Simulation summary

[transition-state theory on r²SCAN+rVV10] methylated a-SiO2 (SiOCH model) with 2.8 Si-CH3 and 1.4 OH per nm², reaction O-H* + Ru(C6H6)(chd) → O-Ru(chd)(C6H6·H)* (Ru(C6H6)(chd) = (benzene)(1,3-cyclohexadiene)ruthenium), 1.45 nm² surface unit cell, gas-phase pressure of 10 Pa (remark: this method missed its lab check on sticking probabilities; a higher saddle may lie on the way; a lower path may exist; one patch of a glass that a learned potential made; the product can fall back, so it assumes a further step that takes 1 s; the slab may have a lower form; with estimated vibrations): log10 of the net turnover frequency in s⁻¹ at 150 °C, neglecting competing reactions = -16.8, log10 of the net turnover frequency in s⁻¹ at 250 °C, neglecting competing reactions = -16.6, log10 of the net turnover frequency in s⁻¹ at 350 °C, neglecting competing reactions = -16.5, log10 of the net turnover frequency in s⁻¹ at 450 °C, neglecting competing reactions = -16.3
[PBEsol ΔSCF on r²SCAN+rVV10 geometries] bare Si(100) in the p(2×2) buckled-dimer reconstruction, Cl atom (bonded to Zr; one of 2 alike) of intact adsorbed ZrCl4, adsorption density 0.85 nm⁻² (remark: its lab check passed, but had no case like this; partly dissociated, with a bond stretched by over 18%; at best metastable, as a reacted form is lower): Cl 2p3/2 core ionization energy (relative to the vacuum level of the surface with no adsorbate, calibrated using one experimental peak) = 203.18 eV
[ωB97M-V/SMD//B3LYP-D4] InP model cluster In(OH)2(H2O)-PH2 at the third transition state of its indium–phosphorus bond cleavage by HF in aqueous medium, no further explicit waters, etchant at 1 mol/L, a path on which the metal first binds the new group; at this point: In-P breaks: bond order (Wiberg) of the In–P linkage to the departing fragment = 0.11, IAO atomic charge at the In centre = 1.66 e, q_IAO(leaving P) = 0.07 e
[ωB97M-V//ωB97X-D3(BJ)] gas-phase dissociative electron attachment e⁻ + Ir(thd)(CO)2 → Ir(thd)(CO)⁻ + CO, thd: 2,2,6,6-tetramethyl-3,5-heptanedionato (remark: not checked against measurements): thermochemical onset at 0 K = 1.19 eV
[r²SCAN+rVV10] a free-standing (110) film of 6 cation layers cut from tetragonal (P42/nmc) HfO2, indexed on a 3.6 × 3.6 × 5.2 Å cell, at +3% biaxial strain, bare, held to its symmetry (remark: not checked against measurements; keeps its phase only while its symmetry is held; the k-mesh can miss a band edge): E_vac − E_VBM averaged over both surfaces = 7.09 eV, depth of the conduction band minimum below the vacuum level, averaged over both faces = 3.45 eV, calculated E_gap (counting any surface states) = 3.6 eV
[r²SCAN-D4//ωB97X-D3(BJ)] the gas-phase dissociation AlH2(OMe) → AlH(OMe) + H (remark: not checked against measurements): bond dissociation energy D_0 = 3.40 eV
[PBE0-D3(BJ)//ωB97X-D3(BJ)] gaseous CH2(SiH3)2, name: 1,3-disilapropane: IP_vert = 10.74 eV, AIE = 9.78 eV
[r2SCAN] polar orthorhombic (Pca21) ZrO2 with Te on 3.12% of the cation sites, stress-free, one Zr31TeO64 SQS, monodomain, 1 = long axis, 3 = polarization direction with fluorite as the nonpolar reference (remark: not checked against measurements): elastic stiffness C11 = 347 GPa, elastic stiffness C22 = 375 GPa, elastic stiffness C33 = 369 GPa, elastic stiffness C23 = 123 GPa, elastic stiffness C13 = 102 GPa, elastic stiffness C12 = 135 GPa